First-principles data

alpha-Al2O3 (R-3c), Au on Al's site, charge 0, spin 1, about C3 symmetry, nucleus: O with 3 Al at 1.82 to 1.95 Å and 1 Au at 2.06 Å, 2.06 Å from the atom with the most spin, mean of 3 alike / r2SCAN on HSE06 geometries / C_Q(¹⁷O) -3.68 MHz / spin density integrated over the atom's Voronoi cell 0.160 electrons
monoclinic HfO2, (Cu_{i} + Sr_{Hf}) complex, charge +2, spin 1/2, about C1 symmetry, nucleus: O with 2 Hf at 2.04 to 2.08 Å, 1 O at 2.09 Å and 1 Sr at 2.37 Å, with the most spin / r2SCAN on HSE06 geometries / C_Q(¹⁷O) -8.70 MHz / spin density integrated over the atom's Voronoi cell 0.539 electrons
monoclinic ZrO2 (P21/c), Si on Zr's site next to a vacancy of O, charge -1, spin 1/2, on the O site with 3 Zr at a mean 2.09 Å, about C1 symmetry, nucleus: O with 1 Si at 1.72 Å and 2 Zr at 2.11 to 2.15 Å, 1.72 Å from the atom with the most spin / r2SCAN on HSE06 geometries / C_Q(¹⁷O) -2.37 MHz / spin density integrated over the atom's Voronoi cell 0.029 electrons
zircon-type HfSiO4, (H_{i} + F_{O}) complex, charge +1, spin 1/2, about C1 symmetry, nucleus: O with 1 Si at 1.64 Å and 2 Hf at 2.14 to 2.27 Å, 2.19 Å from the atom with the most spin / HSE (remark: this charge is never the stable one; the sign means little, as η is near 1) / C_Q(¹⁷O) -3.04 MHz / EFG asymmetry parameter η 0.94
cubic Y2O3 (Ia-3), vacancy of O next to a vacancy of Y, charge 0, spin 1/2, on the Y site with 6 O at a mean 2.28 Å, about C1 symmetry, nucleus: O with 3 Y at 2.28 to 2.39 Å, with the most spin / r2SCAN on HSE06 geometries (remark: this charge is never the stable one) / C_Q(¹⁷O) -13.6 MHz / spin density integrated over the atom's Voronoi cell 0.790 electrons